DFT results

Q: What does r2SCAN+rVV10 give for the (100) 180° DW in polar Pca21-phase Hf0.5Zr0.5O2 (with the tetragonal pattern kept and the polar layers shifted by half a cell, cations ordered in planes that alternate along a) (remark: not checked against measurements)?
A: The domain wall energy density is 435.5 mJ/m², the Eb for whole-wall migration by one step, oxygen staying within its cation tetrahedron is 5.5 mJ/m², the E_crit for rigid DW motion (0 K, O remaining in its cation tetrahedron) is 0.50 MV/cm, the polarization change across the domain wall, O staying in its cation tetrahedron is 108.0 μC cm⁻² and the expansion perpendicular to the domain wall is 12 pm.

Q: What does r2SCAN+rVV10 give for the 180° ferroelectric domain wall on (110) in tetragonal BaTiO3 (out-of-plane-polarized, biaxial in-plane strain ε∥ = -2.5%) (remark: not checked against measurements)?
A: The domain wall energy density is 32 mJ/m², the barrier to domain-wall propagation by one step, whole wall moving together is 86.6 mJ/m², the depinning field for rigid motion of the whole domain wall at 0 K is 6.6 MV/cm, the polarization change from one side of the DW to the other is 99.3 μC cm⁻², the expansion perpendicular to the domain wall is 1 pm and the largest Bloch-like polar displacement in the wall is 0.000 Å.

Q: What does LDA on r2SCAN+rVV10 geometries give for the 180° polarization domain wall on (11-20) in wurtzite-structure AlN ((11-20) armchair IDB, εxx = εyy = +1% with z ∥ c) (remark: not checked against measurements)?
A: The domain wall energy density is 292.7 mJ/m² and the barrier to domain-wall propagation by one step, whole wall moving together is 262.5 mJ/m².

Q: What does PBEsol on r2SCAN+rVV10 geometries give for the 180° polarization domain wall on (11-20) in wurtzite-structure Zn0.917Cd0.083O ((11-20) armchair IDB, one 240-site random-alloy cell) (remark: not checked against measurements)?
A: The domain wall energy density is 176 mJ/m² and the average domain wall migration barrier per unit area for a one-step advance of a flat wall is 128 mJ/m².

Q: What does PBEsol give for the (010) 180° DW in polar Pca21-phase HfO2 (0% a-axis and -1.5% b-axis strain transverse to the polar axis, tetragonal pattern maintained, polar layers half a cell out of registry) (remark: not checked against measurements)?
A: The domain wall energy density is 413.1 mJ/m², the Eb for whole-wall migration by one step, oxygen staying within its cation tetrahedron is 88.9 mJ/m² and the polarization change across the domain wall, O staying in its cation tetrahedron is 113.5 μC cm⁻².

Task: estimate the LDA on r2SCAN+rVV10 geometries result for the 180° polarization domain wall on (10-10) in wurtzite-structure Al0.833Mg0.111Ta0.056N (IDB* (zigzag) domain wall, one random supercell of 216 sites, no configurational averaging) (remark: not checked against measurements).
Answer: domain wall energy density 231 mJ/m² and average domain wall migration barrier per unit area for a one-step advance of a flat wall 362 mJ/m²

Task: estimate the LDA on r2SCAN+rVV10 geometries result for the 180° domain wall on (10-10) in wurtzite Al0.500Ga0.500N (the zigzag inversion boundary IDB*, one random arrangement of 216 sites) (remark: not checked against measurements).
Answer: domain wall energy density 308 mJ/m² and average domain wall migration barrier per unit area for a one-step advance of a flat wall 543 mJ/m²

Q: What does HSE06 on r2SCAN+rVV10 geometries give for the 180° polarization domain wall on (10-10) in wurtzite-structure CdS (m-plane IDB*, +3% basal-plane biaxial strain) (remark: not checked against measurements)?
A: The domain wall energy density is 74.1 mJ/m² and the barrier to domain-wall propagation by one step, whole wall moving together is 127.0 mJ/m².